At the PET-OMAD-S (machine-learned potential) level, MgCdHg3ZnTe6 [P1] (+2.4% uniaxial strain along [010]) shows an energy relative to the unstrained cell of 2.188 meV/atom and a uniaxial stress, positive in tension of 0.907 GPa.
According to MACE-MPA-0 (machine-learned potential), TiInN2 [C2/m, #12] (+1% uniaxial strain along [010]) has an energy relative to the unstrained cell of 0.786 meV/atom and a uniaxial stress, positive in tension of 2.178 GPa.
According to PBE, KLiTe [P4/nmm, #129] (-2% biaxial strain in the (001) plane) has an energy relative to the unstrained cell of 3.234 meV/atom and a mean in-plane stress, positive in tension of -0.769 GPa.
At the PBE level, ZnO [F-43m] (+0.8% uniaxial strain along [111]) shows an energy relative to the unstrained cell of 0.289 meV/atom and a uniaxial stress, positive in tension of 1.369 GPa.
At the PET-OMAD-S+D3(BJ) (machine-learned potential) level, an isolated sheet of Al4TeSe2S (+2% uniaxial strain in its plane, at right angles to a shortest lattice vector) shows an energy relative to the unstrained cell of 2.068 meV/atom and a uniaxial stress, positive in tension of 1.149 N/m.
At the PBE+D3(BJ) level, Al3P2As [P3m1, #156] (-0.5% uniaxial strain along [0001]) shows an energy relative to the unstrained cell of 0.240 meV/atom and a uniaxial stress, positive in tension of -0.731 GPa.
At the PBE+D3(BJ) level, Sn3Se4Te2 [P-3m1, #164] (+1% biaxial strain in the (0001) plane) shows an energy relative to the unstrained cell of 1.363 meV/atom and a mean in-plane stress, positive in tension of 0.723 GPa.
According to PET-OMat-S (machine-learned potential), Sc4YN5 [I4/mmm, #139] (+0.5% uniaxial strain along [001]) has an energy relative to the unstrained cell of 0.283 meV/atom and a uniaxial stress, positive in tension of 1.513 GPa.
At the GFN1-xTB (tight binding) level, GeSi2 [C2/m, #12] (+1.2% uniaxial strain along [100]) shows an energy relative to the unstrained cell of 1.253 meV/atom and a uniaxial stress, positive in tension of 1.466 GPa.
According to PET-OMat-S (machine-learned potential), NaY2FeO6 [R-3, #148] (+3% uniaxial strain along [0001]) has an energy relative to the unstrained cell of 4.169 meV/atom and a uniaxial stress, positive in tension of 3.522 GPa.
At the PBEsol level, SnSiO4 [Cmmm, #65] (-4.5% biaxial strain in the (100) plane, other dimensions held) shows an energy relative to the unstrained cell of 86.09 meV/atom and a mean in-plane stress, positive in tension of -33.91 GPa.
At the SevenNet-l3i5 (machine-learned potential) level, PNbS4 [I-4, #82] (+1% biaxial strain in the (001) plane) shows an energy relative to the unstrained cell of 0.270 meV/atom and a mean in-plane stress, positive in tension of 0.153 GPa.
At the BLYP level, Mg3CdO4 [Pm-3m, #221] (+2% biaxial strain in the (001) plane, other dimensions held) shows an energy relative to the unstrained cell of 7.922 meV/atom and a mean in-plane stress, positive in tension of 5.375 GPa.
According to PBEsol, vacancy-ordered double perovskite cesium tin(IV) chloride (-1% biaxial strain in the (001) plane) has an energy relative to the unstrained cell of 0.404 meV/atom and a mean in-plane stress, positive in tension of -0.195 GPa.
According to MACE-MPA-0 (machine-learned potential), HfGe2Si3N8 [C2] (-2% biaxial strain in the (001) plane) has an energy relative to the unstrained cell of 10.08 meV/atom and a mean in-plane stress, positive in tension of -7.577 GPa.
At the r2SCAN level, K3TaNb2O9 [Amm2, #38] (+1.5% biaxial strain in the (100) plane) shows an energy relative to the unstrained cell of 3.432 meV/atom and a mean in-plane stress, positive in tension of 2.914 GPa.
At the WC level, ScInAlN3 [P3m1, #156] (+1% biaxial strain in the (0001) plane, other dimensions held) shows an energy relative to the unstrained cell of 3.269 meV/atom and a mean in-plane stress, positive in tension of 5.120 GPa.
According to PET-OMat-S+D3(BJ) (machine-learned potential), vacancy-ordered double perovskite rubidium hexabromostannate [Fm-3m, #225] (+1.5% biaxial strain in the (110) plane) has an energy relative to the unstrained cell of 1.243 meV/atom and a mean in-plane stress, positive in tension of 0.373 GPa.
At the MACE-MPA-0 (machine-learned potential) level, ScIn3O6 [R3] (-3% uniaxial strain along [0001]) shows an energy relative to the unstrained cell of 5.804 meV/atom and a uniaxial stress, positive in tension of -4.747 GPa.
At the rigid-ion Morse (force field) level, MgFe2O4 (magnesium ferrite) [I41/amd, #141] (-0.8% uniaxial strain along [100]) (remark: doubtful) shows an energy relative to the unstrained cell of 0.419 meV/atom and a uniaxial stress, positive in tension of -1.594 GPa.
According to rev-vdW-DF2, GeSb2SeTe3 [R3m, #160] (-1.6% biaxial strain in the (0001) plane) has an energy relative to the unstrained cell of 3.448 meV/atom and a mean in-plane stress, positive in tension of -1.187 GPa.
At the MACE-MPA-0 (machine-learned potential) level, Cd5SeTe4 [R3m, #160] (+0.8% biaxial strain in the (0001) plane) shows an energy relative to the unstrained cell of 0.892 meV/atom and a mean in-plane stress, positive in tension of 0.500 GPa.
At the PET-OMAD-S (machine-learned potential) level, Cs6CdZnBr10 [I-42m, #121] (+3% biaxial strain in the (001) plane, other dimensions held) shows an energy relative to the unstrained cell of 4.390 meV/atom and a mean in-plane stress, positive in tension of 0.559 GPa.
At the PBEsol level, HfO2 [P42/nmc] (+2% biaxial strain in the (110) plane) (remark: doubtful) shows an energy relative to the unstrained cell of 10.81 meV/atom.